Simulation summary

Q: What does r2SCAN + T-matrix and Boltzmann transport give for the Co(i) defect in w-aluminium nitride (direction-averaged, defect charge -1, carrier-phonon scattering not included) (remark: this method missed its lab check on dopants that give free carriers; the defect's scattering is probably a little low)?
A: The threshold defect concentration (lowering the lattice thermal conductivity at 300 K by 10%) is 3.7e+18 cm⁻³ and the threshold defect concentration (lowering the lattice thermal conductivity at 300 K by 50%) is 5.5e+19 cm⁻³.

Q: What does r2SCAN + T-matrix and Boltzmann transport give for the Co(i) defect in α-germanium (q = +1, 2 unpaired spins, without phonon-carrier scattering) (remark: this method missed its lab check on dopants that give free carriers; leaves out scattering by the defect's spin or reorientation)?
A: The threshold defect concentration (lowering the lattice thermal conductivity at 300 K by 10%) is 3.1e+19 cm⁻³ and the threshold defect concentration (lowering the lattice thermal conductivity at 300 K by 50%) is 5.7e+20 cm⁻³.